GaTi$_{2}$TaO$_{8}$ in No. 7, (010) surface by r²SCAN -> ionization energy 7.55 eV
Zn$_{2}$WO$_{5}$ in No. 18 by r²SCAN -> volume 11.8 Å³/atom
VCo$_{2}$Ni$_{6}$Si$_{2}$ in No. 71 by PBEsol (remark: the magnetic order is undecided) -> net magnetic moment 0.00 μB/atom
Mg$_{2}$Sc$_{2}$O$_{5}$ in No. 2 by r²SCAN -> formation energy -3.38 eV/atom